First-principles data

With DFT (r2SCAN), we obtain for Mg7NiO8 (Fm-3m) a shear modulus of 132 GPa and a Young's modulus of 315 GPa.
With RPA, on RPBE's structures, we obtain for a (11-21)-oriented ErIr3B2 surface (P6/mmm) an adsorption energy of CO in the RPA of -1.98 eV.
With r2SCAN+rVV10, we obtain for Tl2Cu2GeSe4 (Ibam) a density of 7.21 g/cm³, an energy above competing phases of 18 meV/atom and a cohesive energy of 3.44 eV/atom.
Calculations on La3Ru2Ge4 (C2/m) with a learned potential, on slabs that it relaxed and DFT didn't yield a mean surface energy of the equilibrium shape, from slabs that a learned potential relaxed and DFT didn't of 1.34 J/m², a share of the equilibrium shape on its main form of face, from slabs that a learned potential relaxed and DFT didn't of 13 %, a flatness of the equilibrium shape, from slabs that a learned potential relaxed and DFT didn't of 1.05, an elongation of the equilibrium shape, from slabs that a learned potential relaxed and DFT didn't of 1.13 and a sphericity of the equilibrium shape, from slabs that a learned potential relaxed and DFT didn't of 0.96.
Calculations on TiSi2O6 (C2/c) with hybrid DFT (HSE06) yield a calculated band gap of 5.3 eV.
With DFT (r2SCAN), we obtain for BaCaFeN2 (C2/m) a density of 4.41 g/cm³, an energy above competing phases of 35 meV/atom and a cohesive energy of 4.43 eV/atom.
With hybrid DFT (HSE06), we obtain for double perovskite Ba2ScTaO6 (Fm-3m) a complexity factor of the electrons in HSE06 of 2.2, an electron mass in HSE06, in the lightest direction of 0.68 mₑ, an electron mass in HSE06, in the heaviest direction of 0.68 mₑ, a least vertical distance from the electrons' band to the next, near its edge, in HSE06 of 0.00 eV, an assured complexity factor of the electrons in HSE06 of 2.2 and an assured density-of-states mass of the electrons in HSE06 of 1.16 mₑ.
With BEEF-vdW, on RPBE's structures, we obtain for the (001) surface of YZrSn (P4/nmm) (slab: large) an adsorption energy of O by BEEF-vdW of -1.239 eV.
Calculations on α-gallium germanium telluride with r2SCAN+D4 yield a shear modulus of 21 GPa and a Young's modulus of 52 GPa.
With DFT (r2SCAN), we obtain for Er2FeGa8 (P4/mmm) a density of 8.13 g/cm³, an energy above competing phases of 9 meV/atom and a states at Fermi level of 0.32 per eV per atom.
With r2SCAN+U, we obtain for a neutral O monovacancy (V_O) in NiGeO2 (P21/c) (in the oxygen-rich limit) a defect formation energy of 4.2 eV.
Calculations on Cu2CdSiSe3S (Pmn21) with DFT (r2SCAN) yield a net moment of 0.0 μB per atom.